With PBE0, we obtain for a defect pair of Zr-site Ga and Zr-site Ga (Ga_Zr–Ga_Zr) in monoclinic O2Zr an association energy (Ga_Zr^- + Ga_Zr^- → (Ga_Zr–Ga_Zr)^2-, > 0 is attractive) of 0.04 eV.
With HSE06 + SOC, we obtain for holes in the valence band of rhombohedral BiLaO3 (R3c) a thermopower S with 1e+18 carriers/cm³ at 600 K of 820 μV/K, a thermopower S with 1e+19 carriers/cm³ at 600 K of 622 μV/K, a thermopower S with 1e+20 carriers/cm³ at 600 K of 424 μV/K and a thermopower S with 1e+21 carriers/cm³ at 600 K of 229 μV/K.
Calculations on the 193Ir Mössbauer spectrum of CaIrZnIn (Cmc21) with r2SCAN yield an Ir quadrupole splitting of -1.10 mm/s, a principal component of the electric field gradient at the iridium site of -6.40 ×10²¹ V/m² and an EFG asymmetry parameter η at the Ir site of 0.86.
With HSE06, we obtain for orthorhombic AsCaCoO5 (P212121) a magnitude of the largest Co magnetic moment within atomic spheres of 2.92 μ_B.
Calculations on Si on V's site in GaVO4 (C2/m) (in the growth that favours it most) with r2SCAN with HSE06 band edges yield a defect formation energy E^f for a mid-gap Fermi level of 2.32 eV.
Calculations on the zinc telluride (110)/trigonal silica(01-11) heterointerface with r2SCAN+rVV10 with HSE06 band edges (remark: this method missed its lab check) yield a valence band discontinuity ΔEv (positive if higher in ZnTe) of 3.90 eV and a conduction band discontinuity ΔEc (positive if higher in ZnTe) of -1.93 eV.
With r2SCAN, we obtain for tetragonal InIr2Zr (I4/mmm) a density of states at the Fermi level with spin-orbit coupling of 0.24 per eV per atom.
With r2SCAN + SOC, we obtain for tetragonal Cu3MnSe4 (I-42m) a local orbital moment on Mn for spin quantisation along the c axis of 0.021 μ_B, a local orbital moment on Se for spin quantisation along the c axis of 0.009 μ_B, an orbital moment of Mn for a-axis magnetisation of 0.021 μ_B and an orbital moment of Se for a-axis magnetisation of 0.008 μ_B.
Calculations on an Au interstitial (Au_i) in MgAgAs-type AuScSn with HSE06 yield an ε(0/-) − Ev of 0.06 eV and an Ec − ε(0/-) of 0.24 eV.
With r2SCAN, we obtain for monoclinic F4HKOTe (P21) a root-mean-square displacement of potassium atoms along a at 298 K of 0.163 angstrom, a K rms displacement from equilibrium along b, ⟨u_b²⟩^(1/2), at 298 K of 0.187 angstrom, an rms displacement of K along c at 298 K of 0.158 angstrom, a root-mean-square displacement of hydrogen atoms along a at 298 K of 0.159 angstrom, a H rms displacement from equilibrium along b, ⟨u_b²⟩^(1/2), at 298 K of 0.229 angstrom and an rms displacement of H along c at 298 K of 0.195 angstrom.
With r2SCAN with HSE06 band edges, we obtain for Co on V's site in CaBi6V4O20 (P-1) (site 2i at 0.34 0.38 0.25, in the growth that favours it most) a defect formation energy E^f for a mid-gap Fermi level of 1.48 eV.
With r2SCAN + SOC, we obtain for tetragonal Co2N2Ra (I4/mcm) a Co orbital moment for magnetization along the b axis of 0.039 μ_B and a local orbital moment on Co for spin quantisation along the c axis of 0.028 μ_B.
Calculations on Ba on Sn's site in Ba4Sn3O10 (I4/mmm) (site 2a at 0 0 0, in the growth that favours it most) with r2SCAN with HSE06 band edges yield a defect formation energy at the valence band maximum (q = -1) of 6.56 eV and a defect formation energy at the valence band maximum (q = -2) of 8.03 eV.
Calculations on N on Se's site in Sn2TeSe6 (C2/m) (site 4i at 0.17 0 0.09, in the growth that favours it most) with r2SCAN+rVV10 with HSE06 band edges yield a defect formation energy E^f for a mid-gap Fermi level of 3.32 eV.
Calculations on Au vacancy in SrAu2O4 (I41/a) with HSE06 (remark: further charges may be stable) yield an ε(0/-) − Ev of 1.55 eV, an Ec − ε(0/-) of 1.70 eV, an ε(-/3-) − Ev of 2.44 eV and an Ec − ε(-/3-) of 0.81 eV.
With r2SCAN, we obtain for tetragonal AuBaGaGe2 (I-4m2) a principal component of the electric field gradient at the gold site of -7.03 ×10²¹ V/m² and an EFG asymmetry parameter η at the Au site of 0.00.